Calculated properties

Compound  Space group  Method  Remark  Magnetic moment [μB per atom]
RbMgSF  P3m1  r²SCAN  -  0.00
Be2AuInTe4  I-4  r²SCAN  -  0.00
NaSrPtH<sub>6</sub>  No. 216  PBEsol  -  0.00
RbGeBr<sub>3</sub>  No. 9  r2SCAN+rVV10  -  0.00
SrSnSeS  No. 25  r2SCAN+rVV10  -  0.00
CsBaF<sub>3</sub>  No. 148  r²SCAN  -  0.00
Li<sub>2</sub>SrNb<sub>2</sub>O<sub>7</sub>  No. 139  HSE06  -  0.00
NaOH  No. 160  r²SCAN  -  0.00
AgCu<sub>3</sub>TiSe<sub>4</sub>  No. 215  r2SCAN+rVV10  -  0.00
Li<sub>4</sub>WO<sub>5</sub>  No. 87  HSE06  -  0.00
Hg3ZrTe2Br6  R-3m  r2SCAN+rVV10  -  0.00
Cs<sub>2</sub>NaIrF<sub>6</sub>  No. 225  r2SCAN+rVV10  -  0.00
Na2S  P4/nmm  r²SCAN  -  0.00
ScFeC<sub>2</sub>  No. 129  PBEsol  the magnetic order is undecided  0.00
PtIn<sub>2</sub>I<sub>6</sub>  No. 225  r2SCAN+rVV10  -  0.00
Ni<sub>3</sub>Ga<sub>4</sub>Ge<sub>3</sub>  No. 229  r²SCAN  -  0.00
Au<sub>2</sub>O(SeO<sub>3</sub>)<sub>2</sub>  No. 32  r2SCAN+rVV10  -  0.00
GaSnSbO<sub>6</sub>  No. 149  r²SCAN  -  0.00
Rb<sub>2</sub>Pt<sub>3</sub>S<sub>4</sub>  No. 69  r2SCAN+rVV10  -  0.00
BiSbF<sub>6</sub>  No. 6  r2SCAN+rVV10  -  0.00
AgBr<sub>2</sub>  No. 12  LDA  -  0.00
CaZn<sub>4</sub>Al  No. 65  r²SCAN  -  0.00
Rb3SnBiH2  R3m  r2SCAN+rVV10  -  0.00
C<sub>2</sub>ON<sub>2</sub>  No. 63  r2SCAN+rVV10  -  0.00
LaNb<sub>6</sub>S<sub>8</sub>  No. 147  r2SCAN+rVV10  -  0.00
CsGe2Br5  Cm  HSE06+D3  -  0.00
Sr2Ga3SnH3  P3m1  r2SCAN+rVV10  -  0.00
CaSiF₆  R3̄m, #166  r²SCAN  -  0.00
Li<sub>3</sub>SbS<sub>4</sub>  No. 121  HSE06  -  0.00
Be(OH)F  No. 33  r2SCAN+rVV10  -  0.00
NdB<sub>6</sub>  No. 221  r²SCAN  4f moments left out  0.00
Na<sub>4</sub>BaSbP  No. 160  r²SCAN  -  0.00